Simulation summary

1. monoclinic dysprosium iron silicide Dy$_2$FeSi$_2$ (C2/m): PBE formation energy -0.70 eV atom⁻¹
2. rhombohedral As$_8$S$_9$ (R$\bar{3}$m): revPBE+D3(BJ) (remark: doubtful: it includes the strain energy of another functional's geometry) formation energy -0.22 eV atom⁻¹
3. tetragonal Cd$_2$Sn$_2$Se$_3$Te (P4/mmm): r²SCAN formation energy -0.45 eV atom⁻¹
4. hexagonal ordered W$_{0.5}$Mo$_{0.5}$S$_2$ (P$\bar{6}$m2): PBE+D3(BJ) formation energy -0.98 eV atom⁻¹
5. tetragonal bismuth aluminum oxide BiAlO$_3$ (I4/mcm): r²SCAN formation energy -2.23 eV atom⁻¹
6. trigonal ordered In$_{0.25}$Ga$_{0.75}$Te (P3m1): PET-OMAD-S (machine-learned potential) (remark: doubtful: it includes the strain energy of another functional's geometry) formation energy -0.29 eV atom⁻¹
7. hexagonal Mo-Cr-Co compound MoCr$_6$Co (P$\bar{6}$m2): PBE (remark: doubtful: it includes the strain energy of another functional's geometry) formation energy 0.41 eV atom⁻¹
8. monoclinic tin scandium selenide Sn$_2$Sc$_2$Se$_5$ (Cm): r²SCAN formation energy -1.20 eV atom⁻¹
9. rhombohedral ordered InP$_{0.4}$As$_{0.6}$ (R3m): r2SCAN+D3(BJ) (remark: doubtful: it includes the strain energy of another functional's geometry) formation energy -0.36 eV atom⁻¹
10. SbVAs₂Cl₂ (P3m1, trigonal): LDA (remark: doubtful: it includes the strain energy of another functional's geometry) formation energy -0.40 eV atom⁻¹
11. Pb5Ge2Si5 (P3m1): PBE formation energy 0.23 eV atom⁻¹
12. Zr2SeTe3 (P-6m2), P3m1 order with 15% unlike pairs: LDA (remark: doubtful: it includes the strain energy of another functional's geometry) formation energy -0.91 eV atom⁻¹
13. Cs3HI2 (P4/mmm): PBE+D3(BJ) formation energy -1.16 eV atom⁻¹
14. rhombohedral InAlGaScO$_6$ (R3): SevenNet-0 (machine-learned potential) formation energy -2.42 eV atom⁻¹
15. LiRhSc2 (Fm-3m): PBEsol formation energy -0.52 eV atom⁻¹
16. Ca2Co5C4 (Fmmm): PBE formation energy 0.00 eV atom⁻¹
17. orthorhombic strontium zirconium hafnium oxide Sr$_2$ZrHfO$_6$ (Amm2), initial space group Cm: r²SCAN (remark: doubtful: it includes the strain energy of another functional's geometry) formation energy -3.65 eV atom⁻¹
18. cubic palladium silicide PdSi (F$\bar{4}$3m): PBEsol formation energy -0.01 eV atom⁻¹; vs experimental value: PdSi (Pnma): formation enthalpy -54 kJ/mol
19. tetragonal calcium titanium vanadium oxide Ca$_2$TiVO$_6$ (P4/mmm): SCAN (remark: doubtful: it includes the strain energy of another functional's geometry) formation energy -3.24 eV atom⁻¹
20. monoclinic ordered HfS$_{1.75}$Se$_{0.25}$ (Pm): SCAN (remark: doubtful: it includes the strain energy of another functional's geometry) formation energy -1.76 eV atom⁻¹
21. trigonal ordered BiTe$_{0.5}$Se$_{0.5}$ (P3m1): r²SCAN (remark: doubtful: it includes the strain energy of another functional's geometry) formation energy -0.29 eV atom⁻¹
22. orthorhombic Mg-Hf-Sn compound Mg$_{14}$HfSn (Amm2): PBE formation energy 0.00 eV atom⁻¹
23. HfPtSe4, sheet: PET-OMat-S (machine-learned potential) formation energy -0.80 eV atom⁻¹
24. orthorhombic palladium platinum selenide PdPt$_2$Se$_3$ (Cmc2$_1$): r2SCAN+rVV10 (remark: doubtful: it includes the strain energy of another functional's geometry) formation energy -0.17 eV atom⁻¹